{"formula": "monoclinic CHf2N3Zr2", "sg": "C2/m, #12", "case": "superlattice period 2 + 2", "xc": "PET-OMAD-S (machine-learned potential)", "E_f [eV atom⁻¹]": -1.76}
{"formula": "GeSb2Se4", "case": "atomically thin sheet, bilayer, 0° twist, Se over deeper-lying Se", "xc": "rev-vdW-DF2", "lattice parameter a [Å]": 4.005, "average nearest-neighbor distance [Å]": 2.788, "thickness between the outermost atoms [Å]": 23.57, "centre-to-centre interlayer spacing [Å]": 13.11}